Simulation summary

At the HSE06 + spin-orbit coupling level, valence-band holes in lithium oxalate (Li2C2O4) in P2_1/c shows a Seebeck coefficient at 600 K (doping 1e+18 per cm³) of 848 μV/K, a Seebeck coefficient at 600 K (doping 1e+19 per cm³) of 649 μV/K, a Seebeck coefficient at 600 K (doping 1e+20 per cm³) of 451 μV/K and a Seebeck coefficient at 600 K (doping 1e+21 per cm³) of 251 μV/K.
At the DFT (r2SCAN) level, Dy2CuB8O16 in P21/c (at 300 K) shows a lattice thermal conductivity (a) of 6.1 W/(m K), a lattice thermal conductivity (b) of 3.3 W/(m K) and a lattice thermal conductivity (c) of 3.1 W/(m K).
According to DFT (r2SCAN), cubic Laves phase LuAl2 in Fd-3m has a superconducting temperature at other mu star (0.10) of 0.32 K and a superconducting temperature at other mu star (0.16) of 0.00 K.
According to DFT (r2SCAN), FeTiTe in F-43m (T = 600 K) has a frequency below which heat is carried (50%) of 93 cm-1 and a frequency below which heat is carried (90%) of 231 cm-1.
According to HSE06 + spin-orbit coupling, valence-band holes in Cu(NH3)2Br in C2/c has a Seebeck coefficient at 300 K (doping 1e+18 per cm³) of 605 μV/K, a Seebeck coefficient at 300 K (doping 1e+19 per cm³) of 406 μV/K, a Seebeck coefficient at 300 K (doping 1e+20 per cm³) of 210 μV/K and a Seebeck coefficient at 300 K (doping 1e+21 per cm³) of 53 μV/K.
At the DFT (r2SCAN) level, Ag2SiS3 in Cc (remark: signs depend on the cell's orientation) shows an electrons' part of the Pockels coefficient (r11) of 1.19 pm/V, an electrons' part of the Pockels coefficient (r21) of -1.22 pm/V, an electrons' part of the Pockels coefficient (r62) of -1.33 pm/V, an electrons' part of the Pockels coefficient (r51) of 0.47 pm/V, an electrons' part of the Pockels coefficient (r42) of 1.13 pm/V and an electrons' part of the Pockels coefficient (r23) of 1.08 pm/V.
According to DFT (r2SCAN), KPrF4 in Pnma (at 600 K) has a lattice thermal conductivity (a) of 1.4 W/(m K), a lattice thermal conductivity (b) of 2.0 W/(m K) and a lattice thermal conductivity (c) of 0.97 W/(m K).
At the DFT (r2SCAN) level, scheelite-type yttrium arsenate shows a highest phonon frequency of 892 cm-1, a highest longitudinal phonon frequency at gamma of 892 cm-1, a mean phonon frequency of 405 cm-1, a Debye temperature of the mean phonon frequency of 777 K, a widest phonon gap of 195 cm-1 and a zero point energy of 75.4 meV/atom.
At the DFT (r2SCAN) level, Ba2Mg2B2TeO10 in Cmce shows a rms displacement at 298 K (B, a) of 0.085 Å, a rms displacement at 298 K (B, b) of 0.066 Å, a rms displacement at 298 K (B, c) of 0.068 Å, a rms displacement at 298 K (Te, a) of 0.069 Å, a rms displacement at 298 K (Te, b) of 0.059 Å and a rms displacement at 298 K (Te, c) of 0.058 Å.
According to DFT (r2SCAN), LaSiF7 in P21/c (at 300 K) has a frequency below which heat is carried (50%) of 44 cm-1 and a frequency below which heat is carried (90%) of 251 cm-1.
At the HSE06 + spin-orbit coupling level, Li7Sn2 in Cmmm shows a undoped conductivity over relaxation time (a, 300 K) of 100 ×10¹⁸ per Ω m s, a undoped conductivity over relaxation time (a, 600 K) of 110 ×10¹⁸ per Ω m s, a undoped conductivity over relaxation time (a, 900 K) of 110 ×10¹⁸ per Ω m s, a undoped conductivity over relaxation time (b, 300 K) of 28 ×10¹⁸ per Ω m s, a undoped conductivity over relaxation time (b, 600 K) of 29 ×10¹⁸ per Ω m s and a undoped conductivity over relaxation time (b, 900 K) of 32 ×10¹⁸ per Ω m s.
At the DFT (r2SCAN) level, Sr(BH4)2 in Pbcn shows an electron Frohlich coupling of 5.05, an electron polaron binding of 188 meV, an electron polaron mass of 4.2 m_e, a hole Frohlich coupling of 5.86 and a mean longitudinal polar phonon of 35 meV.
According to r2SCAN + spin-orbit coupling, valence-band holes in cesium hexachloroplumbate(IV) (Cs2PbCl6) in Fm-3m has a Seebeck coefficient at 600 K (doping 1e+18 per cm³) of 802 μV/K, a Seebeck coefficient at 600 K (doping 1e+19 per cm³) of 604 μV/K, a Seebeck coefficient at 600 K (doping 1e+20 per cm³) of 406 μV/K and a Seebeck coefficient at 600 K (doping 1e+21 per cm³) of 210 μV/K.
At the DFT (r2SCAN) level, AgBiMo2O8 in I-4 shows a highest phonon frequency of 884 cm-1, a highest longitudinal phonon frequency at gamma of 878 cm-1, a mean phonon frequency of 334 cm-1, a Debye temperature of the mean phonon frequency of 642 K, a widest phonon gap of 308 cm-1 and a zero point energy of 62.2 meV/atom.
At the DFT (r2SCAN) level, CsAgF3 in I4/mcm (T = 300 K) shows a cubic forces at classical thermal displacements percent of harmonic of 29, a four phonon percent of heat carrying phonons scattering of 13 and a tunnelling percent of conductivity of 12.
At the r2SCAN + spin-orbit coupling level, electron carriers in calcium uranate (CaUO4) in R-3m (remark: The electrons are so heavy that they may hop rather than move in bands, which the calculation assumes) shows a Seebeck coefficient at 600 K (doping 1e+18 per cm³) of -861 μV/K, a Seebeck coefficient at 600 K (doping 1e+19 per cm³) of -663 μV/K, a Seebeck coefficient at 600 K (doping 1e+20 per cm³) of -464 μV/K and a Seebeck coefficient at 600 K (doping 1e+21 per cm³) of -265 μV/K.
According to r2SCAN+rVV10 and r2SCAN, KPrSiS4 in P21 has a largest shear thickness coupling k2 of 3.6 %, a largest clamped film e31f of 0.30 C/m² and a largest harvesting figure of 1.1 GPa.
According to r2SCAN and r2SCAN+rVV10, PdGeO4 in C2/m has an electronic permittivity of 5.92, an ionic permittivity of 4.70, a refractive index of 2.43, a birefringence of 0.915, a reflectance below the gap of 0.174 and an electronic polarisability of 9.81 Å³ per formula unit.
According to HSE06 + spin-orbit coupling, valence-band holes in SrCaMg2Sn2 in P3m1 has a Seebeck coefficient at 600 K (doping 1e+18 per cm³) of -41 μV/K, a Seebeck coefficient at 600 K (doping 1e+19 per cm³) of -40 μV/K, a Seebeck coefficient at 600 K (doping 1e+20 per cm³) of -31 μV/K and a Seebeck coefficient at 600 K (doping 1e+21 per cm³) of 37 μV/K.
At the DFT (r2SCAN) level, BiInWO6 in P-31c (remark: has imaginary modes; without LO-TO splitting) shows a top optical phonon of 777 cm⁻¹.
According to DFT (r2SCAN), Nb2Ir2InSb in I-42d (T = 600 K) has a lattice thermal conductivity within one 100 nm grain (a) of 5.0 W/(m K), a lattice thermal conductivity within one 100 nm grain (b) of 5.0 W/(m K) and a lattice thermal conductivity within one 100 nm grain (c) of 4.7 W/(m K).
At the r2SCAN+rVV10 level, Bi2SnTe4 in R-3m (T = 300 K) shows a frequency below which heat is carried in 100 nm grains (50%) of 34 cm-1 and a frequency below which heat is carried in 100 nm grains (90%) of 97 cm-1.
According to r2SCAN+U, CoMoO3(SeO3)·H2O in P-1 has a vibrational free energy (50 K) of 111 meV/atom, a vibrational free energy (100 K) of 109 meV/atom, a vibrational free energy (200 K) of 100 meV/atom, a vibrational free energy (298 K) of 85 meV/atom, a vibrational free energy (600 K) of 8 meV/atom and a vibrational free energy (1000 K) of -146 meV/atom.
At the DFT (r2SCAN) level, EuTiO3Cl in C2/m (at 300 K) shows a median free path (heat carriers) of 19 nm, a median speed (heat carriers) of 2.6 km/s and a median lifetime (heat carriers) of 7.3 ps.